Computed values

Within r2SCAN+rVV10, the (11-20) surface of AlS3O9Cl3 in P-3 is found to have a surface formation energy of 0.1 J/m².